Relaxed structures from a DFT study of interstitial Fe in Ga3AlP4 (P-43m)

They can include metastable forms and reference structures, such as a clean host or a free molecule. Learned potentials proposed many of the starting structures, and made any amorphous part.

A periodic cell (Al6FeGa18P24, charge -2, net moment 2 μB), relaxed in DD-RSH-CAM:
49
Lattice="-5.4595 -5.4595 5.4595 -5.4595 5.4595 5.4595 -5.4595 0 -10.9189" pbc="T T T"
Ga -8.174 -0.004 -8.196
P -6.81 1.36 -6.835
Ga -8.187 -2.637 -5.464
Al -5.458 0.01 -5.471
Ga -8.182 2.702 -5.464
Al -10.918 0.01 -5.449
P -9.573 -4.077 -4.084
P -6.801 -1.332 -4.088
P -4.077 1.339 -4.103
P -9.557 1.36 -4.093
Ga -10.889 2.782 -2.766
Ga -10.937 -2.672 -2.7
Ga -8.197 -0.002 -2.726
Ga -2.706 -0.008 -2.736
Ga -5.419 2.636 -2.679
P -4.089 -1.36 -1.371
P -12.26 1.387 -1.387
P -9.556 4.11 -1.357
P -6.8 -4.078 -1.346
P -9.551 -1.35 -1.342
P -6.829 1.336 -1.335
Ga -8.183 -2.733 0.008
Fe -13.641 0.006 -0.001
Al -10.891 -0.004 0.016
Al -5.456 -0.017 -0.002
Al -0.027 -0.005 -0.018
Ga -8.188 2.726 0
P -1.365 -1.355 1.341
P -4.083 1.333 1.333
P -12.214 -1.401 1.417
P -6.823 -1.36 1.365
P -9.555 1.374 1.368
P -6.806 4.078 1.351
Ga -5.467 -2.727 2.724
Ga -8.206 -0.005 2.729
Ga -5.489 2.637 2.677
Ga -10.908 2.732 2.732
Ga -13.621 -0.001 2.782
P -4.156 4.065 4.043
P -6.822 -4.086 4.088
P -9.563 -1.378 4.104
P -4.117 -1.33 4.086
P -6.837 1.34 4.1
Ga -8.191 2.725 5.446
Ga -8.186 -2.735 5.454
Al -10.918 -0.003 5.457
P -6.818 -1.351 6.813
P -9.579 1.382 6.801
Ga -8.21 0.002 8.127
